Compound  System  Method  Remark  Result
am-Ga<sub>2</sub>O<sub>3</sub>  Ga atom (bonded to 4 O; to 5 O without the defect; 2.88 Å from the defect) at an O vacancy holding two H (charge +2; as one H on metal and a hydroxyl; the missing O was bonded to 3 Ga; nearest metals Ga at 1.7 Å, Ga at 2.1 Å, Ga at 2.9 Å, Ga at 3.3 Å and Ga at 3.4 Å)  LAK on r²SCAN geometries  such values missed their lab check; a learned potential made the glass; the sign means little, as η is near 1  C_Q (e²qQ/h) of ⁷¹Ga 28.3 MHz
amorphous InGaZnO_x (In/Ga/Zn molar ratio 1/4/1)  Ga atom (bonded to 4 O; 3.97 Å from the defect) at an O vacancy with one H 3.1 Å away (charge -1; as H on metal; the missing O was bonded to 3 Ga; the metals nearest to the vacant site are Ga at 1.6 Å, Ga at 2.3 Å, Ga at 2.6 Å, Ga at 3.0 Å and Zn at 3.2 Å)  LAK on r²SCAN geometries  such values missed their lab check; a learned potential made the glass; it may ionize in a larger cell; metals trap two of the electrons, and in HSE06 such forms are almost never as stable as charge +1; includes a lasting rearrangement of the glass  C_Q (e²qQ/h) of ⁷¹Ga -14.3 MHz
amorphous Ga-Zn oxide (Ga:Zn = 2:1)  Ga atom (bonded to 4 O at 1.82 to 1.85 Å), defect-free, quenched sample 8  r²SCAN with semicore states  such values missed their lab check; a learned potential made the glass  C_Q (e²qQ/h) of ⁷¹Ga -8.4 MHz
amorphous In-Ga-O with In:Ga = 1:5  Ga atom (bonded to 4 O at 1.82 to 1.89 Å) (the 2nd highest in coupling of 5 such), melt-quench model no. 6, without defects  LAK on r²SCAN geometries  such values missed their lab check; a learned potential made the glass  C_Q (e²qQ/h) of ⁷¹Ga 10.7 MHz
amorphous Ga-Zn-O with Ga:Zn = 5:1  Ga atom (bonded to 5 O at 1.86 to 2.00 Å), melt-quench model no. 3, without defects  r²SCAN with semicore states  such values missed their lab check; a learned potential made the glass  C_Q (e²qQ/h) of ⁷¹Ga 23.0 MHz
amorphous In-Ga-Zn oxide (In:Ga:Zn = 4:1:1)  Ga atom (bonded to 4 O; 3.73 Å from the defect) at an O vacancy holding one H (charge +1; as H on metal; the missing O was bonded to 2 In and 1 Ga; nearest metals Ga at 1.7 Å, In at 2.4 Å, In at 2.6 Å, In at 3.3 Å and In at 3.6 Å)  HSE06 on r²SCAN geometries  such values missed their lab check; a learned potential made the glass  C_Q (e²qQ/h) of ⁷¹Ga 11.4 MHz
amorphous In-Ga-O with In:Ga = 2:1  Ga atom (bonded to 5 O; 3.17 Å from the defect) at interstitial H (charge -1; as H on metal; nearest metals In at 2.0 Å, In at 2.0 Å, Ga at 3.0 Å, Ga at 3.2 Å and In at 3.5 Å)  r²SCAN  such values missed their lab check; a learned potential made the glass; usually not the lowest form at this charge; includes a lasting rearrangement of the glass; the sign means little, as η is near 1  C_Q (e²qQ/h) of ⁷¹Ga -15.7 MHz; EFG asymmetry parameter η 0.97
amorphous Ga-Zn-O with Ga:Zn = 1:5  Ga atom (bonded to 4 O; 3.25 Å from the defect) at interstitial H (charge -1; as H on metal; nearest metals Zn at 1.6 Å, Zn at 1.7 Å, Zn at 2.8 Å, Zn at 3.1 Å and Zn at 3.2 Å)  HSE06 on r²SCAN geometries  such values missed their lab check; a learned potential made the glass; usually not the lowest form at this charge; includes a lasting rearrangement of the glass  C_Q (e²qQ/h) of ⁷¹Ga -14.2 MHz
amorphous Ga-Zn-O with Ga:Zn = 1:2  Ga atom (bonded to 4 O at 1.83 to 1.87 Å) (the 2nd highest in coupling of 3 such), melt-quench model no. 5, without defects  LAK on r²SCAN geometries  such values missed their lab check; a learned potential made the glass  C_Q (e²qQ/h) of ⁷¹Ga 11.7 MHz
amorphous InGaZnO_x (In/Ga/Zn molar ratio 2/3/1)  Ga atom (bonded to 4 O; to 5 O without the defect; 3.00 Å from the defect) at interstitial H (charge -1; as H on metal; nearest metals Ga at 1.7 Å, In at 1.9 Å, Ga at 2.8 Å, Ga at 3.0 Å and Ga at 3.0 Å)  LAK on r²SCAN geometries  such values missed their lab check; a learned potential made the glass; usually not the lowest form at this charge  C_Q (e²qQ/h) of ⁷¹Ga 31.4 MHz
amorphous In-Ga-O with In:Ga = 1:2  Ga atom (bonded to 4 O; 2.00 Å from the defect) at an O vacancy holding one H (charge -1; as H on metal; the missing O was bonded to 3 Ga; nearest metals Ga at 2.0 Å, Ga at 2.0 Å, Ga at 2.6 Å, In at 3.2 Å and Ga at 3.3 Å)  LAK on r²SCAN geometries  such values missed their lab check; a learned potential made the glass; metals trap two of the electrons, and in HSE06 such forms are almost never as stable as charge +1  C_Q (e²qQ/h) of ⁷¹Ga 32.7 MHz
amorphous InGaZnO_x (In/Ga/Zn molar ratio 1/3/2)  Ga atom (bonded to 4 O; 3.90 Å from the defect) at interstitial H (charge +1; as a hydroxyl; nearest metals Ga at 2.5 Å, Ga at 2.5 Å, Ga at 3.3 Å, Zn at 3.4 Å and Ga at 3.5 Å)  LAK on r²SCAN geometries  such values missed their lab check; a learned potential made the glass; the sign means little, as η is near 1  C_Q (e²qQ/h) of ⁷¹Ga 20.2 MHz
amorphous In-Ga oxide (In:Ga = 3:1)  Ga atom (bonded to 4 O; 3.24 Å from the defect) at interstitial H (charge -1; as H on metal; nearest metals Ga at 1.6 Å, Ga at 2.9 Å, In at 2.9 Å, In at 3.0 Å and Ga at 3.2 Å)  LAK on r²SCAN geometries  such values missed their lab check; a learned potential made the glass; usually not the lowest form at this charge  C_Q (e²qQ/h) of ⁷¹Ga 11.8 MHz
reduced-density amorphous InGaZnO<sub>4</sub> (ρ = 5.53 g cm⁻³)  Ga atom (neighbours O at 1.80, 1.82 and 1.86 Å; H at 1.69 Å; nearest metal Ga at 3.15 Å; 1.69 Å from the defect) at an O vacancy with one H 3.2 Å away (charge -1; as H on metal; the missing O was bonded to 3 In and 1 Ga; the metals nearest to the vacant site are Zn at 1.4 Å, In at 1.8 Å, In at 2.3 Å, Ga at 3.0 Å and Ga at 3.5 Å)  r²SCAN  such values missed their lab check; a learned potential made the glass; metals trap two of the electrons, and in HSE06 such forms are almost never as stable as charge +1; includes a lasting rearrangement of the glass  C_Q (e²qQ/h) of ⁷¹Ga -20.3 MHz; EFG asymmetry parameter η 0.76
amorphous InGaZnO_x (In/Ga/Zn molar ratio 3/2/1)  Ga atom (bonded to 5 O at 1.88 to 1.99 Å), melt-quench model no. 4, without defects  r²SCAN with semicore states  such values missed their lab check; a learned potential made the glass  C_Q (e²qQ/h) of ⁷¹Ga 26.8 MHz
amorphous Ga-Zn-O with Ga:Zn = 1:1  Ga atom (bonded to 5 O; 3.35 Å from the defect) at an O vacancy holding one H (charge -1; as H on metal; the missing O was bonded to 1 Ga and 3 Zn; nearest metals Zn at 1.7 Å, Zn at 1.9 Å, Ga at 2.2 Å, Zn at 2.6 Å and Ga at 3.2 Å)  LAK on r²SCAN geometries  such values missed their lab check; a learned potential made the glass; metals trap two of the electrons; the sign means little, as η is near 1  C_Q (e²qQ/h) of ⁷¹Ga -7.9 MHz